Ba2Cu3O4Cl2 (I4/mmm) by hybrid DFT (HSE06) → calculated E_g 2.52 eV